Calculations on Na2CdSnS4 [I-4, No. 82] with r²SCAN and r²SCAN+rVV10 yield a static dielectric constant ε0 of 8.